At the DFT-r2SCAN level, the Ru-Co-Al compound RuCoAl [Cmcm] (under biaxial strain of -0.8% in the (001) plane) shows a net spin moment of 0.89 μB/atom.